Calculated properties

When La6AsP3S2 (space group C2/m) is calculated with r²SCAN+rVV10, the spectral width of the hyperbolic regime is 0.00 eV and the average imaginary part of the interband relative permittivity (800–2500 nm) is 0.60.